Computed values

Formula & Symmetry & Case & Theory & Remark & Result \\
\hline
m-zirconia & - & substitutional platinum impurity at the zirconium site, chemical potentials referenced to the elemental phases & r2SCAN with HSE06 band edges & not checked against measurements & defect formation energy E^f for a mid-gap Fermi level 10.50 eV; equilibrium charge state for a mid-gap Fermi level 0.00 e \\
protonolysis reaction TiF$_4$(g) + CH$_3$OH(g) → Ti(CH$_3$O)F$_3$(g) + HF(g) & - & - & r2SCAN-D4//ωB97X-D3(BJ) & the same calculation in ωB97M-V missed its lab check on activation energies; the saddle lies below the separated products & ΔH‡(298 K) relative to separated reactants on the singlet surface 6.4 kJ mol⁻¹ \\
Rh(CO) + H channel of gas-phase RhH(CO) dissociation & - & - & CCSD(T)//ωB97X-D3(BJ) & not checked against measurements; some of this molecule's thresholds have a large triples correction & energy required to break the bond at T = 0 K 2.88 eV \\
molybdenum phosphide & P$\bar{6}$m2 & freestanding 3.02 nm (0001) film, 19-layer slab, P-terminated on both sides & r²SCAN & this method missed its lab check on elements' work functions & work function 5.63 eV \\
complexation reaction [CuF$_2$(H$_2$O)$_4$] + F⁻ ⇌ [CuF$_3$(H$_2$O)$_3$]⁻ + H$_2$O in aqueous solution & - & - & r2SCAN-D4/SMD//B3LYP-D4 with 12 explicit outer waters & the same calculation in ωB97M-V/SMD missed its lab check; the method's mean absolute error on like measurements is 1.9 log units; a structure keeps a stray imaginary mode & log10 of the complex formation constant at 25 °C -0.7 \\
β-Si$_3$N$_4$(0001) (NH$_2$: 6.0 nm⁻², NH: 6.0 nm⁻²) & - & band of the scissor of CH2 bonded to two C (one mode per cell) at the reacting site after the step N-H* + Si(nPr)Cl3 → N-Si(nPr)Cl2* + HCl, A$_{cell}$ = 1.5 nm² & r2SCAN+rVV10 & not checked against measurements; the product may have lower forms & per-cell infrared absorption intensity for light polarized normal to the surface 0.5 km/mol \\
Hf$_{0.5}$Zr$_{0.5}$O$_2$ in the tetragonal P42/nmc structure with Lu replacing 12.5% of the cations, charge-balanced by vacancies on 3.12% of the O sites & - & fully relaxed Hf$_{14}$Zr$_{14}$Lu$_4$O$_{62}$ supercell, one special quasi-random structure & r2SCAN+rVV10 & not checked against measurements & calculated VBM–CBM gap (counting any defect levels) 4.4 eV \\
gas-phase oxidative addition Ru(tmm)(CO)2 + HI → RuH(tmm)I(CO)2 & - & tmm: trimethylenemethane & r2SCAN-D4//ωB97X-D3(BJ) & the same calculation in ωB97M-V missed its lab check on activation energies; the saddle lies below the product & ΔH‡(298 K) relative to separated reactants on the singlet surface -55.8 kJ mol⁻¹ \\
amorphous ternary oxide containing indium and zinc in a mole ratio of 1 to 3 & - & O atom (bonded to 2 In and 2 Zn; 2.82 Å from the defect) at an O vacancy (charge +2; the missing O was bonded to 2 In and 2 Zn; nearest metals Zn at 1.8 Å, Zn at 2.4 Å, In at 2.6 Å, Zn at 2.6 Å and In at 2.7 Å) & HSE06 on r2SCAN geometries & such values missed their lab check; a learned potential made the glass & electric quadrupole coupling constant C_Q of the O-17 nucleus 5.28 MHz \\
the reaction BH3* + F* → BH2* + HF* on Mo(110) precovered with 10.7 F per nm² & - & 1.12 nm² cell & harmonic transition-state theory on RPBE//rev-vdW-DF2 & the layer rearranges into a higher form than its reference, and a lower one may exist; the layer has a lower arrangement that the search missed & log₁₀(k$_1$/s⁻¹), forward step, per site with θ = 1 for each adsorbed reactant, T = 200 °C -5.7; log₁₀(k$_1$/s⁻¹), forward step, per site with θ = 1 for each adsorbed reactant, T = 300 °C -2.3; log₁₀(k$_1$/s⁻¹), forward step, per site with θ = 1 for each adsorbed reactant, T = 400 °C 0.0 \\
lone iridium (Ir) atom on free-standing pristine monolayer 1H-MoS$_2$, lattice stretched 4% in both in-plane directions & - & adsorption minimum, periodically repeated 81-atom sheet & HSE06+rVV10 on r2SCAN+rVV10 geometries & - & highest occupied level relative to vacuum on the atom side -5.88 eV; E$_{LUMO}$ vs. vacuum level on the side with the atom -5.00 eV \\
the gas-phase dissociative ionization e⁻ + MoCl3(NEt2) → MoCl2(NEt2)⁺ (rearranged) + Cl + 2 e⁻ & - & - & B2GP-PLYP-D3(BJ)//ωB97X-D3(BJ) & not checked against measurements & reaction threshold energy from thermochemistry at 0 K 11.02 eV \\
H-saturated Si(100)-2×1 (two H per dimer, one on each Si) & - & gain peak (mostly the umbrella of CH3 bonded to C) in the infrared difference spectrum (after less before, reacting groups only, field normal to the surface, 20 cm-1 line width) of the step Si-H* + Si(nPr)Cl3 → Si-Si(nPr)Cl2* + HCl, A$_{cell}$ = 1.2 nm² & r2SCAN+rVV10 & not checked against measurements; this method's intensities are noisy on Si and Ge, and weak ones by twofold or more; the product may have lower forms & ΔI$_{IR}$ gained per cell (equal-height single line) 3.9 km/mol \\
dissociation of adsorbed CH$_2$CCCH$_2$CHC into adsorbed CH$_2$CCCHCHC and H on Ir(211) & - & - & RPBE//rev-vdW-DF2 & - & activation barrier relative to the adsorbed reactant 1.18 eV \\
α-cristobalite SiO$_2$(101) with single silanols (one OH per surface Si) at 4.9 per nm² & - & reaction O-Hf(NEtMe)3* + OH → O-Hf(NEtMe)2(NMeCHMe)* + H2O (hydrogen abstraction by a radical; following O-H* + Hf(NEtMe)4 → O-Hf(NEtMe)3* + HNEtMe; the grafted Hf is bonded to one O and one OH of the surface), lateral cell area of 1.63 nm² & HSE06-D3(BJ)//r2SCAN+rVV10 & not checked against measurements & energy change on going from the separated reactants to the separated products -1.27 eV \\
(111)-oriented bixbyite-phase Y$_2$O$_3$ with HCl adsorbed on its previously bare surface at an areal density of 9.3 nm⁻² & - & A = 1.94 nm² per surface cell & r2SCAN+rVV10 & a rebuilt layer, which a real surface needn't reach & N$_{broken}$ (back bonds, per cell) 22 \\
aluminum & Fm$\bar{3}$m & substitutional Sb on the Al site at the (111) intrinsic stacking fault & r2SCAN (VASP) & - & Bader charge of Sb at the site nearest the fault plane -1.4 e; minimum Sb–Al separation for the site nearest the fault plane 2.903 Å; off-center displacement of Sb at the site closest to the fault plane 0.02 Å; antimony Bader net charge away from the fault (bulk-like site) -1.5 e; shortest Sb–Al bond length far from the fault 2.902 Å; distance of the Sb atom from its ideal site in the bulk-like region far from the fault 0.00 Å \\
In-Ga-Zn oxide (amorphous, 3:1:2 metal atomic ratio) & - & O atom (bonded to 2 In and 1 Zn; 2.67 Å from the defect) at an O vacancy holding one H (charge -1; as H on metal; the missing O was bonded to 4 In; nearest metals In at 1.9 Å, In at 2.0 Å, In at 2.3 Å, In at 2.3 Å and Ga at 3.5 Å) & r²SCAN & not checked against measurements; a learned potential made the glass; metals trap two of the electrons, and in HSE06 such forms are almost never as stable as charge +1; without the cell's charged background, about 0.2 eV higher per unit of positive charge; with the core hole its sign may differ & initial-state ΔBE(O 1s) vs. the O mean in the defect-free film -0.40 eV; defect-induced initial-state shift in the O 1s binding energy of the same atom -0.51 eV \\
tin impurity at the (10$\bar{1}$2)[1$\bar{2}$10] symmetric tilt boundary in hexagonal close-packed ruthenium & - & solute on the Ru site 3.4 Å away from the interface plane, boundary area of 0.69 nm² per solute atom & r²SCAN & this method missed its lab check & segregation energy relative to a substitutional site in bulk Ru (negative = favorable segregation) -0.18 eV \\
In-Ga-Zn oxide (amorphous, 3:1:1 metal atomic ratio) & - & In atom (neighbours O at 2.04, 2.12, 2.23, 2.25 and 2.46 Å; H at 1.96 Å; nearest metal Ga at 3.00 Å; 1.96 Å from the defect) at interstitial H (charge -1; as H on metal; nearest metals In at 2.0 Å, In at 2.0 Å, In at 2.8 Å, In at 2.9 Å and In at 3.0 Å) & HSE06 ΔSCF on r2SCAN geometries & not checked against measurements; a learned potential made the glass; usually not the lowest form at this charge; includes a lasting rearrangement of the glass; without the cell's charged background, about 0.2 eV higher per unit of positive charge & In 3d chemical shift in binding energy, referenced to the average of all In sites in the defect-free film -0.29 eV \\
In-Ga-Zn oxide (amorphous, 1:4:1 metal atomic ratio) & - & Ga atom (neighbours O at 1.81, 1.85, 1.86 and 1.92 Å; nearest metal Ga at 2.90 Å; 4.75 Å from the defect) at an O vacancy (charge +1; the missing O was bonded to 1 In, 2 Ga and 1 Zn; nearest metals In at 2.1 Å, Ga at 2.4 Å, Zn at 2.6 Å, Ga at 2.8 Å and Zn at 3.2 Å) & LAK on r2SCAN geometries & not checked against measurements; a learned potential made the glass; the isotropic part lacks core polarization; this form is never the stable one in HSE06 & ⁶⁹Ga Fermi-contact hyperfine constant 96.0 MHz; smallest-magnitude principal component of the ⁶⁹Ga HFC tensor 93.0 MHz; ⁶⁹Ga hyperfine coupling A$_{yy}$ (intermediate-magnitude principal value) 93.0 MHz; ⁶⁹Ga hyperfine principal value (largest in magnitude) 102 MHz \\
InGaZnO$_4$ in a low-density amorphous state at 5.24 g/cm³ & - & Zn atom (bonded to 4 O; 3.86 Å from the defect) at an O vacancy holding one H (charge -1; as H on metal; the missing O was bonded to 2 In and 2 Zn; nearest metals In at 1.5 Å, In at 2.1 Å, Zn at 2.5 Å, Zn at 2.6 Å and Ga at 3.9 Å) & HSE06 on r2SCAN geometries & such values missed their lab check; a learned potential made the glass; metals trap two of the electrons, and in HSE06 such forms are almost never as stable as charge +1 & ⁶⁷Zn quadrupolar coupling constant C_Q -8.8 MHz \\
C54 TiSi$_2$ with Si substituted on Ti sites at the (131) twin boundary & - & one antisite atom per 0.73 nm², with a the shortest axis and c the longest & RPBE & not checked against measurements & ΔW$_{sep}$ per antisite atom (Rice-Wang, negative for embrittlement), antisite atom in its lowest-energy site on either fracture surface -1.74 eV \\
crystalline InGaZnO$_4$ (R3m) at a substitutional Lu doping level of 3.1×10²¹/cm³ (In-site fraction 25%) & - & non-SOC calculation, crystal with distinct Ga and Zn layers, ordered array of charge-neutral dopants, undoped lattice constants from r2SCAN & LAK on r2SCAN geometries & not checked against measurements & E$_V$(doped) − E$_V$(undoped) with the host cores aligned -0.019 eV; unfolded spectral weight of the valence band maximum 99 %; Lu share of the VB edge 0.2 %; shift of the conduction band minimum on doping, referenced to the host atomic cores 0.258 eV; retained spectral weight at the conduction band minimum (CBM) 96 %; CBM weight on Lu 2.8 % \\